HSE06 on r2SCAN geometries predicts that an In atom (bonded to 6 O; 3.83 Å from the defect) (the higher in coupling of 2 such) at an O vacancy holding one H (charge +1; as H on metal; the missing O was bonded to 2 In and 1 Zn; nearest metals In at 2.0 Å, In at 2.1 Å, Zn at 2.2 Å, Zn at 3.1 Å and Ga at 3.2 Å) in amorphous InGaZnO4 with a low mass density of 5.24 g cm⁻³ (remark: such values missed their lab check, which had only other elements; a learned potential made the glass) has a ¹¹⁵In quadrupole coupling C_Q (eQV_zz/h) of 71 MHz.